DFT results

According to transition-state theory on optB88-vdW//r2SCAN+rVV10 (no better than guessing on published processes), the initial uptake of Mo(C6H6)2 after the inhibitor acetic acid (100 Pa; a layer with a one-molecule gap in each cell wherever it stays) on pristine TiN(100) against an amorphous Al$_2$O$_3$ surface carrying 7.2 OH groups per nm² (precursor partial pressure 10 Pa) (remark: r2SCAN+rVV10 missed its lab check on sticking probabilities; first steps on ideal surfaces, not a film's selectivity; one patch of a glass that a learned potential made; the limits are for a further step that takes 1 s or no time; the slab has a lower form; this approach missed its lab check on selectivity; uptake on Al2O3 is rough; uptake on TiN(100) is rough) has a lower-bound estimate of the decadic logarithm of the uptake-rate ratio of TiN(100) to Al$_2$O$_3$ at 150 °C of -9.5 and an upper estimate of the log10 relative uptake rate, TiN (100) versus Al$_2$O$_3$, at 150 °C of 21.9.